DFT results

Calculations on N₂SeS₂O₂ (C2/c, No. 15) with rev-vdW-DF2 yield a direction-averaged hole mass mh (harmonic mean) of 1.200 m_0. With DFT-r2SCAN, we obtain for ordered Cd₀.₂Hg₀.₄Zn₀.₄S (R3m, No. 160) (at 4 GPa) a direction-averaged hole mass mh (harmonic mean) of 0.330 m_0. Calculations on AgHgSI (Pmma, No. 51) (+2.4% biaxial strain in the (001) plane) with DFT-PBEsol (remark: doubtful: it relaxed to a cell whose proportions differ from the given one's by over 8%) yield a direction-averaged hole mass mh (harmonic mean) of 1.040 m_0, an energy difference ΔE with respect to the unstrained lattice of 2.991 meV per atom and an average in-plane normal stress (+ tensile, − compressive) of 0.659 GPa. Calculations on C₁₀H₁₄O₄Pt (P1̄, No. 2) (-0.5% biaxial strain in the (001) plane) with rVV10 (remark: doubtful) yield a direction-averaged hole mass mh (harmonic mean) of 2.243 m_0. With TASK, we obtain for YTaN₂O (P4mm, No. 99) (at 2.5 GPa) a direction-averaged hole mass mh (harmonic mean) of 0.481 m_0. Calculations on Zr2I5Br (Amm2) with HSE06+D3(BJ) (remark: doubtful) yield a direction-averaged hole mass mh (harmonic mean) of 0.342 m_0. With DFT (LDA), we obtain for Se2S (P21) (at 4 GPa) (remark: doubtful) a direction-averaged hole mass mh (harmonic mean) of 0.647 m_0. Calculations on C₁₄H₄S₁₂ (P1̄, No. 2) with rVV10 (remark: doubtful) yield a direction-averaged hole mass mh (harmonic mean) of 1.409 m_0.